Calculated properties

When VP2O6 (C2/c) is calculated with r2SCAN meta-GGA, the area-averaged γ of the equilibrium crystal shape (ECS) is 0.78 J/m², the fraction of the Wulff shape covered by the predominant {hkl} family is 44 %, the flatness of the equilibrium crystal habit is 1.09, the elongation of the Wulff shape is 1.15, the Wadell sphericity of the Wulff polyhedron is 0.90 and the formation energy at a particle size of 5 nm is -2.292 eV/atom.